With RPBE at r2SCAN's lattice, we obtain for C on Si's site next to Pt on Si's site in diamond cubic Si [Fd-3m] (charge 0, C3v symmetry) a mean distance from C to 3 Si neighbours (for the defect's C, 64-site cell, one k-point) of 1.972 Å.